Computed values

Q: What does optB88-vdW give for the neutral sulfur vacancy (V<sub>S</sub>) (next to 3 Mo) in ordered W<sub>0.5</sub>Mo<sub>0.5</sub>SSe (space group P3m1) (relative to the pure elements, supercell of 24 atoms) (remark: doubtful: it includes the strain energy of another functional's geometry)?
A: The formation energy is 3.27 eV.

Q: What does DFT (PBEsol) give for neutral antisite copper on the aluminum sublattice (Cu<sub>Al</sub>) in Cu<sub>3</sub>Al (space group P4/mmm) (in the copper-rich limit, using a cell of 32 atoms) (remark: doubtful)?
A: The formation energy is -0.01 eV.

Q: What does PET-OMAD-S (machine-learned potential) give for a neutral Te vacancy (site 1 of 3) in a sheet of Sb4SeTe5 (20-atom cell, from the pure elements)?
A: The formation energy is 1.38 eV.

Task: estimate the rVV10 result for a neutral Te vacancy (site 4 of 4) in GeBi4Te7 (space group P-3m1) (36-atom cell, from the pure elements) (remark: doubtful).
Answer: formation energy 1.96 eV

Q: What does DFT (PBEsol) give for a neutral native arsenic interstitial (As<sub>i</sub>) in ordered Ga<sub>0.75</sub>Al<sub>0.25</sub>As (space group Amm2) (relative to the pure elements, supercell of 32 atoms)?
A: The formation energy is 3.16 eV.

Q: What does PBE+D3(BJ) give for the neutral indium vacancy (V<sub>In</sub>) (6-fold site) in Zn<sub>3</sub>In<sub>2</sub>S<sub>6</sub> (space group P3m1) (relative to the pure elements, supercell of 33 atoms)?
A: The formation energy is 4.89 eV.

Task: estimate the PET-OMat-S+D3(BJ) (machine-learned potential) result for the neutral lithium interstitial (Li<sub>i</sub>) in Al<sub>3</sub>PAs<sub>2</sub> (space group P3m1) (relative to the pure elements, supercell of 24 atoms).
Answer: formation energy -0.27 eV

Q: What does rSCAN give for the neutral germanium vacancy (V<sub>Ge</sub>) in ordered Sn<sub>0.125</sub>Ge<sub>0.125</sub>Si<sub>0.75</sub> (space group R3m) (relative to the pure elements, supercell of 32 atoms) (remark: doubtful: it includes the strain energy of another functional's geometry)?
A: The formation energy is 2.72 eV.

Task: estimate the DFT-LDA result for a neutral Si vacancy (site 2 of 3) in a sheet of Si3H (32-atom cell, Si-rich) (remark: doubtful).
Answer: formation energy 2.72 eV

Task: estimate the r2SCAN+rVV10 result for the neutral phosphorus vacancy (V<sub>P</sub>) in ordered CaBe<sub>2</sub>As<sub>1.5</sub>P<sub>0.5</sub> (space group P1) (relative to the pure elements, supercell of 50 atoms) (remark: doubtful: it includes the strain energy of another functional's geometry).
Answer: formation energy 4.36 eV

Task: estimate the DFT (PBEsol) result for the neutral boron interstitial (B<sub>i</sub>) in ZrTi<sub>2</sub>N<sub>3</sub> (space group P-3m1) (relative to the pure elements, supercell of 24 atoms).
Answer: formation energy 4.46 eV

Task: estimate the PBEsol+D3(BJ) result for the neutral phosphorus vacancy (V<sub>P</sub>) (next to 3 Al and 1 Ga) in GaAl<sub>6</sub>BP<sub>8</sub> (space group P-42m) (relative to the pure elements, supercell of 32 atoms) (remark: doubtful: it includes the strain energy of another functional's geometry).
Answer: formation energy 3.82 eV